Simulation summary

We ran DFT-LDA on MgAg2Cu (Fm-3m) and found that its density of states within about 0.2 eV of the Fermi energy is 0.299 states/eV per atom and its average vF is 12.20 10⁵ m/s.

We ran r²SCAN on a film with its surfaces parallel to the (112̄0) planes of ordered W₀.₅Mo₀.₅Ge (with a thickness of about 10 Å) and found that its density of states within about 0.2 eV of the Fermi energy is 0.489 states/eV per atom.

We ran r²SCAN+SOC on a film with its surfaces parallel to the (001) planes of LuSn₂ (~8 Å thick, outermost Lu replaced by Y) (remark: doubtful) and found that its density of states within about 0.2 eV of the Fermi energy is 0.455 states/eV per atom.

When Mo₃NbW₂(100) (Cmmm, #65) (d_slab = 9.0 Å) is calculated with GGA-PBEsol, the density of states within about 0.2 eV of the Fermi energy is 0.743 states/eV per atom.

We ran OFR2 on Al₃Co(100) (P4₂/mnm, #136) (d_slab = 6.2 Å) and found that its density of states within about 0.2 eV of the Fermi energy is 0.650 states/eV per atom.

We ran HSE on IrV₃(110) (Fm3̄m, #225) (d_slab = 8.4 Å) and found that its density of states within about 0.2 eV of the Fermi energy is 0.581 states/eV per atom.

We ran r²SCAN on Ge₂NbSi₂W(100) (C2/m, #12) (d_slab = 8.1 Å) and found that its density of states within about 0.2 eV of the Fermi energy is 0.516 states/eV per atom.

When Co₃Ni₂Pd(112̄0) (P6̄m2, #187) (d_slab = 3.8 Å) is calculated with vdW-DF2, the density of states within about 0.2 eV of the Fermi energy is 1.652 states/eV per atom, the spin polarization ratio near the Fermi energy is -74.84 % and the largest single-site spin moment (m_max) is 1.930 μB.

We ran r²SCAN on ordered MnCoSi₀.₅Ge₀.₅(112̄0) (P6̄m2, #187) (d_slab = 6.0 Å) and found that its density of states within about 0.2 eV of the Fermi energy is 0.706 states/eV per atom, its spin polarization ratio near the Fermi energy is -22.27 % and its largest single-site spin moment (m_max) is 3.536 μB.

We ran r²SCAN on a sheet of 4Hb-TaS2 (P63/mmc) (3 layers) and found that its density of states within about 0.2 eV of the Fermi energy is 0.532 states/eV per atom.

When Ba₂O₃Pd(001) (Immm, #71) (d_slab = 13.2 Å) is calculated with DFT-LDA, the density of states within about 0.2 eV of the Fermi energy is 0.159 states/eV per atom.

When GeTeU(100) (I4/mmm, #139) (d_slab = 6.1 Å) is calculated with DFT-LDA, the density of states within about 0.2 eV of the Fermi energy is 3.006 states/eV per atom, the spin polarization ratio near the Fermi energy is 84.40 % and the largest single-site spin moment (m_max) is 2.035 μB.

When Nb5Pd4Au (P4/mmm) is calculated with GGA-PBEsol, the density of states within about 0.2 eV of the Fermi energy is 0.786 states/eV per atom.

We ran BEEF-vdW on Ir₂Ni₈Zn(001) (C2/m, #12) (d_slab = 10.9 Å) and found that its density of states within about 0.2 eV of the Fermi energy is 1.274 states/eV per atom, its spin polarization ratio near the Fermi energy is -40.10 % and its largest single-site spin moment (m_max) is 1.066 μB.

We ran WC on a film with its surfaces parallel to the (111) planes of In₃Yb (~8 Å thick, outermost In replaced by Pb) (remark: doubtful) and found that its density of states within about 0.2 eV of the Fermi energy is 0.703 states/eV per atom.

We ran GGA-PBEsol on the (100) surface of VPd2 (Immm) (4.0 Å film) and found that its density of states within about 0.2 eV of the Fermi energy is 1.231 states/eV per atom, its spin polarization ratio near the Fermi energy is -1.50 % and its largest single-site spin moment (m_max) is 1.338 μB.

We ran HSEsol on a film with its surfaces parallel to the (112̄0) planes of AgPdSn₂ (with a thickness of about 10 Å) and found that its density of states within about 0.2 eV of the Fermi energy is 0.349 states/eV per atom.

When NO₅Sc₅(100) (C2/m, #12) (d_slab = 9.4 Å) is calculated with r²SCAN, the density of states within about 0.2 eV of the Fermi energy is 0.512 states/eV per atom.

When Mg₂ScZn (I4/mmm, #139) is calculated with r²SCAN, the density of states within about 0.2 eV of the Fermi energy is 0.418 states/eV per atom.

When Ru₂V₃W(010) (Cmmm, #65) (d_slab = 12.7 Å) is calculated with HSEsol, the density of states within about 0.2 eV of the Fermi energy is 0.447 states/eV per atom.

We ran r²SCAN on HgMnTe₂(112̄0) (R3̄m, #166) (d_slab = 7.6 Å) and found that its density of states within about 0.2 eV of the Fermi energy is 0.358 states/eV per atom, its spin polarization ratio near the Fermi energy is 45.64 % and its largest single-site spin moment (m_max) is 3.907 μB.

When the (110) surface of Ti2CO (I41/amd) (4.5 Å film) is calculated with r²SCAN, the density of states within about 0.2 eV of the Fermi energy is 0.502 states/eV per atom.

We ran WC on the (110) surface of MoPt2Ag (P4/mmm) (5.9 Å film) and found that its density of states within about 0.2 eV of the Fermi energy is 0.635 states/eV per atom.

When Fe₅Ga(100) (Cmmm, #65) (d_slab = 5.9 Å) is calculated with HSE, the density of states within about 0.2 eV of the Fermi energy is 0.322 states/eV per atom, the spin polarization ratio near the Fermi energy is -31.87 % and the largest single-site spin moment (m_max) is 3.223 μB.

When AlMo₃V₃(001) (P1̄, #2) (d_slab = 11.4 Å) is calculated with HSE, the density of states within about 0.2 eV of the Fermi energy is 0.658 states/eV per atom.

When a (001) film of Ti5MoMn6 (about 12 Å thick ({110} on the underlying cubic axes), with Hf for the outermost Ti) is calculated with AM05, the density of states within about 0.2 eV of the Fermi energy is 1.016 states/eV per atom, the spin polarization ratio near the Fermi energy is -22.66 % and the largest single-site spin moment (m_max) is 1.451 μB.

We ran GGA-PBEsol on Ca₂Mn₂NP₂(010) (C2/m, #12) (d_slab = 7.4 Å) and found that its density of states within about 0.2 eV of the Fermi energy is 0.589 states/eV per atom, its spin polarization ratio near the Fermi energy is 14.14 % and its largest single-site spin moment (m_max) is 1.542 μB.

We ran HSE on Au₂CuTi (P4/mmm, #123) and found that its density of states within about 0.2 eV of the Fermi energy is 0.366 states/eV per atom, its spin polarization ratio near the Fermi energy is 6.84 % and its largest single-site spin moment (m_max) is 0.815 μB.

We ran TASK on a film with its surfaces parallel to the (110) planes of FeSi (~14 Å thick, outermost Fe replaced by Ru) and found that its density of states within about 0.2 eV of the Fermi energy is 0.197 states/eV per atom.

When a (001) film of Au2Ag3Zn6 (about 10 Å thick (on the ordered crystal's own axes), with Pt for the outermost Au) is calculated with HSE, the density of states within about 0.2 eV of the Fermi energy is 0.274 states/eV per atom.

When FeZn₂(001) (Cmcm, #63) (d_slab = 10.5 Å) is calculated with HISS, the density of states within about 0.2 eV of the Fermi energy is 0.293 states/eV per atom and the largest single-site spin moment (m_max) is 3.361 μB.

When the (110) surface of ZrRuNiIn (F-43m) (6.7 Å film) is calculated with HSE, the density of states within about 0.2 eV of the Fermi energy is 0.604 states/eV per atom.